Calculated properties

Within LDA, InAl₃P₃Sb (Pmm2) (under biaxial strain of -3% in the (001) plane) is found to have a lowest optical phonon at the zone centre (negative if imaginary) of 58.00 cm⁻¹.